{"formula": "monoclinic Sr2Ca2Pd3", "sg": "C2/m", "xc": "r2SCAN", "N(EF) [per eV per atom]": 0.38}
{"formula": "triclinic Zr6ZnO", "sg": "P-1", "xc": "r2SCAN", "C44 [GPa]": 58.9, "C55 [GPa]": 38.6, "C66 [GPa]": 46.9, "C14 [GPa]": -8.6, "C15 [GPa]": -7.9, "C16 [GPa]": 9.3}
{"formula": "tetragonal Ta5GaP2", "sg": "I4/mcm", "xc": "r2SCAN", "imaginary part of the dielectric constant due to interband transitions at 3 eV": 14, "imaginary part of the dielectric constant due to interband transitions at 5 eV": 13}
{"formula": "triclinic C8H28Cu2N12O6S6", "sg": "P-1", "xc": "r²SCAN+rVV10", "Bader volume averaged over Cu sites [Å3]": 13.3, "Bader volume averaged over C sites [Å3]": 6.1, "Bader volume averaged over O sites [Å3]": 16.8, "Bader volume averaged over N sites [Å3]": 16.5, "Bader volume averaged over H sites [Å3]": 2.7, "Bader volume averaged over S sites [Å3]": 26.8}
{"formula": "rhombohedral aluminum", "sg": "R-3m", "xc": "r2SCAN", "C11 [GPa]": 148, "C12 [GPa]": 66.1, "C13 [GPa]": 59.3, "C33 [GPa]": 146, "C44 [GPa]": 25.1, "C14 [GPa]": 1.2}
{"formula": "In2Ga3", "sg": "R-3m", "xc": "r2SCAN", "enthalpy of formation [eV/atom]": 0.08}
{"formula": "4H-BaSrMn2O6", "xc": "r²SCAN+U", "band gap pressure coefficient [meV/GPa]": 21.5, "calculated change in band gap per unit volumetric strain [eV]": -2.95, "calculated hydrostatic deformation potential of the lowest direct gap (dE/d ln V) [eV]": -2.95, "volume dependence of the magnetic moment, ∂ln m/∂ln V": 0.42, "bulk modulus under hydrostatic loading [GPa]": 137}
{"formula": "cubic Mn3SeS3", "sg": "I-43m", "xc": "r2SCAN", "μ0M [T]": 1.15, "spin polarization at the Fermi level [%]": 100}
{"formula": "orthorhombic CuGaAl2", "sg": "Cmcm", "xc": "r2SCAN", "3d-projected electron count per Cu site in the occupied bands": 9.7, "occupied Cu 3d band centre relative to EF [eV]": -4.32, "4s-projected electron count per Ga site in the occupied bands": 1.3, "occupied Ga 4s band centre relative to EF [eV]": -5.57, "4p-projected electron count per Ga site in the occupied bands": 1.9, "occupied Ga 4p band centre relative to EF [eV]": -4.29}
{"formula": "orthorhombic NaAg3O2", "sg": "Ibam", "xc": "HSE06", "calculated energy band gap [eV]": 1.78}
{"formula": "tetragonal Na2CaFeO4", "sg": "I-4", "xc": "r²SCAN+U", "magnetic moment [μB per atom]": 0.00}
{"formula": "monoclinic NiMnSnSe3", "sg": "P2_1/m", "xc": "r²SCAN+rVV10", "resistivity–mean free path product along the worst axis [×10⁻¹⁶ Ω m²]": 134, "spin polarization of the current [%]": 31}
{"formula": "monoclinic RaBiO3", "sg": "C2/m", "xc": "HSE06", "calculated direct gap Eg^dir [eV]": 1.71, "calculated band gap in the presence of spin-orbit coupling [eV]": 0.37, "calculated smallest direct gap including spin–orbit coupling (SOC) [eV]": 1.64}
{"formula": "monoclinic Pb2Cu2Cl7", "sg": "C2/m", "xc": "r²SCAN+rVV10", "Cu magnetic moment [μB]": 0.36}
{"formula": "Zr3RhPt2In2Al", "sg": "Amm2", "xc": "r2SCAN", "color coordinate L*": 78, "CIELAB a*": -1, "CIE b*": 3, "CIE 1976 a,b chroma": 4}
{"formula": "trigonal LaMgAg2In2", "sg": "P-3m1", "xc": "r2SCAN", "5s-projected electron count per In site in the occupied bands": 1.4, "occupied In 5s band centre relative to EF [eV]": -5.64, "5p-projected electron count per In site in the occupied bands": 2.7, "occupied In 5p band centre relative to EF [eV]": -2.05}